Simulation summary

Calculations on orthorhombic Ir3La4Ge in Pmm2, orthorhombic with r2SCAN meta-GGA yield a density of 10.10 g/cm³, an energy above competing phases of 53 meV/atom, a cohesive energy of 5.92 eV/atom and a states at Fermi level of 0.51 per eV per atom.

With r2SCAN meta-GGA, we obtain for tetragonal BeCu2GeS4 in I-4, tetragonal a density of 4.08 g/cm³, an energy above competing phases of -1 meV/atom and a cohesive energy of 4.03 eV/atom.